DFT results

crystal	symmetry	case	theory	energy separation from the first inflection point to the first maximum [eV]
hexagonal NH₄F	P6₃mc	-	DFT (r2SCAN)	2.6
tetragonal Cu₃VO₄	I-42m	element: O, hole: whole	DFT (r2SCAN)	0.5
orthorhombic BaPO₃F	Pnma	element: O, hole: whole	DFT (r2SCAN)	3.2
trigonal MgS₂O₆Cl₂	P-3	element: S, hole: whole	DFT (r2SCAN)	0.5